Computed values

crystal; symmetry; case; measured; theory; energy of formation [eV per atom]
KIO₄; P2/c, #13; -; KIO4 (I41/a): formation enthalpy -467.23 kJ/mol (298 K); r2SCAN; -0.71
MoN; R3m, #160; no spin; MoN (phase not stated): formation enthalpy -0.369 eV/atom; r2SCAN; -0.44
In17Mo4S32; R3m; -; -; r2SCAN; -0.78
K3Ag3Bi2; R-3m; -; -; r²SCAN+rVV10; -0.31